C2CrTi(10-10) [R-3m] (5.1 Å slab) was studied in GGA-PBEsol (remark: doubtful), where its density of states within about 0.2 eV of the Fermi level equals 0.687 states/eV per atom.